N_O defect near the interface between amorphous HfO₂ and the amorphous InGaZn₄O₇ beneath it, site with 1 Ga and 3 Zn neighbors in amorphous InGaZn₄O₇, 2.9 Å away from interface 2 by HSE06 (remark: one site in one model; one charge is only metastable; the glass itself may hold the carrier; includes a wider rearrangement of the stack; not converged with the cell's size; its depth differs with its charge; this method missed its lab check) -> E(+3/+2) − E_V, with E_V of amorphous InGaZn₄O₇ 2.59 eV, energy from the +3/+2 transition level up to the amorphous InGaZn₄O₇ CBM -0.11 eV, E(+3/+2) − E_V, with E_V of amorphous HfO₂ 2.61 eV, energy from the +3/+2 transition level up to the amorphous HfO₂ CBM 2.94 eV
defect complex of N_O and H near the interface of amorphous Al₂O₃ on amorphous InGaZn₄O₇, at a depth of 2.2 Å in amorphous InGaZn₄O₇ from interface 1 by HSE06 (remark: one site in one model; a metastable level; the passivant doesn't stay bonded at the defect; includes a wider rearrangement of the stack; an unsure charge correction; this method missed its lab check) -> E(+4/+3) − E_V, with E_V of amorphous InGaZn₄O₇ 1.39 eV